| Formula | Space group | System | Theory | Remark | Result |
|---|---|---|---|---|---|
| Nb10Si7 | P-31m | neutral Si vacancy (6-fold site), 34-atom cell | r2SCAN+SOC | doubtful: the average over energy may be far from the value at the Fermi level itself, and can even change the other way | near-Fermi-level density of states (DOS, window half-width ≈ 0.4 eV) 0.560 states/eV per atom |
| tetragonal AsBaRh₂Sn | I4mm | - | DFT (PBEsol) | - | near-Fermi-level density of states (DOS, window half-width ≈ 0.4 eV) 0.497 states/eV per atom |
| tetragonal Co₈Ga | I4/mmm | Zn on the Co site (ZnCo) (next to 11 Co and 1 Ga), 4.17% Zn-doped | DFT (PBEsol) | - | near-Fermi-level density of states (DOS, window half-width ≈ 0.4 eV) 1.074 states/eV per atom; spin polarization P close to the Fermi level -53.64 %; total spin moment ms of the cell 33.18 μ_B; largest atomic spin magnetic moment 1.530 μ_B |
| rhombohedral AuMg₄Pd₂Rh | R3̄m | neutral Mg-on-Rh antisite (MgRh), supercell of 32 atoms | HSE06 hybrid DFT | - | near-Fermi-level density of states (DOS, window half-width ≈ 0.4 eV) 0.321 states/eV per atom |
| tetragonal Ni₂P₂Sc | I4/mmm | neutral Sc-on-Ni antisite (ScNi), supercell of 25 atoms | HSE06 hybrid DFT | - | near-Fermi-level density of states (DOS, window half-width ≈ 0.4 eV) 0.258 states/eV per atom |
| rhombohedral Cl₆CsTc | R3̄m | K on the Cs site (KCs), 1-in-4 replacement | r2SCAN+D3(BJ) | doubtful: the average over energy may be far from the value at the Fermi level itself, and can even change the other way | near-Fermi-level density of states (DOS, window half-width ≈ 0.4 eV) 0.869 states/eV per atom |
| trigonal Hf₂NbS₈Zr | P3m1 | N on the S site (NS) (site 1 of 8), 1-in-24 replacement | r2SCAN meta-GGA | - | near-Fermi-level density of states (DOS, window half-width ≈ 0.4 eV) 0.297 states/eV per atom |
| orthorhombic AlAu₃Ba₄ | Pmm2 | - | r2SCAN+SOC | - | near-Fermi-level density of states (DOS, window half-width ≈ 0.4 eV) 0.741 states/eV per atom |
| tetragonal NbPt₂Ru | P4/mmm | - | optB88-vdW | - | near-Fermi-level density of states (DOS, window half-width ≈ 0.4 eV) 0.586 states/eV per atom |
| orthorhombic Pt₃Ti₅ | Cmmm | Zn on the Pt site (ZnPt) (next to 4 Pt and 8 Ti), 1-in-12 replacement | DFT (PBEsol) | - | near-Fermi-level density of states (DOS, window half-width ≈ 0.4 eV) 1.223 states/eV per atom |
| HfTaS2Te2 | P3m1 | - | rev-vdW-DF2 | - | near-Fermi-level density of states (DOS, window half-width ≈ 0.4 eV) 0.464 states/eV per atom |
| orthorhombic O₅RuW | Amm2 | N on the O site (NO) (next to 1 Ru and 2 W), with 10% nitrogen and -0.75% equibiaxial strain parallel to (100) in the ordered crystal's frame | DFT-LDA | - | near-Fermi-level density of states (DOS, window half-width ≈ 0.4 eV) 0.380 states/eV per atom |